Calculated properties

Within PBEsol, TiAl$_2$ (#12) is found to have a formation enthalpy of -0.41 eV/atom. Within G0W0@r²SCAN, before the exciton, MgZnO$_2$ (#123) is found to have a theoretical G0W0 band gap without excitonic effects of 4.18 eV. Within r²SCAN+U+rVV10, CuV$_2$O$_6$ (#2) is found to have a rigidity modulus of 48 GPa and an E of 120 GPa. Within HSE06, zinc-blende ZnO is found to have a theoretical direct band gap of 2.38 eV, a density of 5.66 g/cm³ and a formation energy with respect to competing phases of 11 meV atom⁻¹. When it is measured, the band gap is 3.27 eV (zinc blende). When ZnO (P63mc) is measured, the density is 5.66 g/cm³ (300 K). Within r2SCAN, CsNaSi$_6$As$_6$ (#11) is found to have a density of 3.32 g/cm³ and an E$_{coh}$ of 3.67 eV/atom. CsNiGe$_4$As$_6$Te$_{18}$ (#164) was studied in r²SCAN+rVV10, where its V/N equals 36.5 Å³/atom. Within r2SCAN, the (10$\bar{1}$1) surface plane of Ag$_6$(TeO$_6$)(O$_2$) (#148) is found to have a vacuum work function of 5.29 eV. rhombohedral KNbO$_3$ was studied in HSE06, where its magnetic moment per atom equals 0.00 μB per atom. Mg$_8$PtCd$_7$Si$_{16}$P$_{32}$ (#81) was studied in r²SCANh, where its V/N equals 20.7 Å³/atom. Within r2SCAN, LiCuAl$_2$O$_4$ (#164) is found to have a rigidity modulus of 96 GPa and an E of 242 GPa. Within r2SCAN, HfGeO$_4$ (#141) is found to have a low-frequency dielectric constant of 13.6. Within r²SCANh, LiHf$_3$NiPd$_2$AlSn$_2$ (#44) is found to have a V/N of 18.1 Å³/atom.